* cubic Al(111) on top of rhombohedral Sb2Te2Se(0001): r²SCAN+rVV10 (remark: this method failed a lab check: work of separation) ideal work of separation 0.477 J m-2
* tetragonal zirconia-type ZrO2(001)–Pt(001) interface: r²SCAN+rVV10 (remark: this method failed a lab check: a work of adhesion's change between two substrates) ideal work of separation 1.32 J m-2, work of adhesion W_ad (at most 2γ_metal) 1.32 J m-2, Young contact angle θ_Y 118 °
* GeI2 on CdI2: r²SCAN+rVV10 binding energy E_b 9.55 meV/Å², interlayer separation 3.84 Å, interface dipole barrier 0.00517 eV
* P3121 AlPO4(0001) on P63/mmc WSe2(0001): r²SCAN+rVV10 ideal work of separation 0.300 J m-2, shortest interatomic distance across the interface 2.81 Å, potential step due to the interface dipole 0.769 eV
* Ga3Ru gate on HfO2: r²SCAN with HSE06 band edges (remark: a learned potential made the glass; doubtful) p-SBH 3.93 eV
* P-3m1 MgCl2(0001) on R-3c Al2O3(0001): r²SCAN+rVV10 ideal work of separation 0.300 J m-2, shortest interatomic distance across the interface 2.78 Å, potential step due to the interface dipole -0.592 eV
* Fd-3m Bi2Sn2O7(110) on P-4m2 InGaAs2(100) [zincblende (110)]: r²SCAN+rVV10 shortest interatomic distance across the interface 1.82 Å
* cubic Al(100) on a cubic Ba2MgWO6(100) substrate: r²SCAN+rVV10 with HSE06 band edges (remark: this method failed a lab check: a barrier's change between two metals on one substrate) n-SBH 0.915 eV, p-SBH 3.37 eV
* cubic Na3OCl(110) on top of orthorhombic BaSiN2(010): r²SCAN+rVV10 ideal work of separation 0.971 J m-2, shortest interatomic distance across the interface 2.29 Å, potential step due to the interface dipole -0.00877 eV
* orthorhombic RuAl2(001) on top of cubic CaO(100): r²SCAN+rVV10 ideal work of separation 0.924 J m-2, shortest interatomic distance across the interface 1.94 Å, potential step due to the interface dipole 2.64 eV
* MoSTe/PbI2 van der Waals heterostructure: r²SCAN+rVV10 with HSE06 band edges (remark: this method failed a lab check: barrier for holes) valence band offset E_v(PbI2) − E_v(MoSTe) -2.04 eV
* cubic TmN(100)/trigonal SiO2(01-11) interface: r²SCAN+rVV10 with HSE06 band edges (remark: 4f levels left out) valence band offset E_v(TmN) − E_v(SiO2) 3.80 eV, conduction band offset E_c(TmN) − E_c(SiO2) -3.13 eV